First-principles data

1. BaSb2O6 (barium antimonate) [#162], substitutional tungsten impurity at the antimony site (W(Sb)): r2SCAN with HSE06 band edges (0/+) CTL above the VBM 3.75 eV, (0/+) CTL below the CBM 1.08 eV